Computed values

HSE06 run on GaAl₂PAs₂ (Immm) finished: density of states within about 0.2 eV of the Fermi level = 0.320 states/eV per atom, shear modulus (Hill average) = 44.76 GPa, Young's modulus (Hill average) = 116.0 GPa, Poisson's ratio (Hill average) = 0.296, longitudinal speed of sound in a polycrystal = 5.693 km/s, transverse speed of sound in a polycrystal = 3.064 km/s
LDA run on Ba₂Ca₃Bi₂O₂ (P4̄m2) finished: highest zone-centre vibration of the computed cell = 435.7 cm⁻¹
PET-MAD-S 1.6 (machine-learned potential) run on Cd₂Zn₅S₇ (R3m) finished: elastic constant C44 = 21.11 GPa, Poisson's ratio (Hill average) = 0.333, longitudinal speed of sound in a polycrystal = 4.883 km/s, transverse speed of sound in a polycrystal = 2.446 km/s, elastic Debye temperature = 295.4 K
PET-MAD-S 1.6 (machine-learned potential) run on Ge₃SnS₂Se₂ (Cmmm) finished: shear modulus (Hill average) = 34.09 GPa, Young's modulus (Hill average) = 85.08 GPa, Poisson's ratio (Hill average) = 0.248, longitudinal speed of sound in a polycrystal = 4.442 km/s, transverse speed of sound in a polycrystal = 2.571 km/s, elastic Debye temperature = 301.0 K
HSEsol run on Mn2CoSn3 (Cmmm) finished: magnetic moment = 1.53 μB per atom
SevenNet-0 (machine-learned potential) run on Ag2In (Cmcm) finished: volume = 19.6 Å³ per atom
mBEEF run on Zr4InN2S (P-6m2) finished: theoretical band gap = 0.00 eV
LDA (VWN) run on CsCd4P2As (P4/mmm) finished: theoretical band gap = 0.30 eV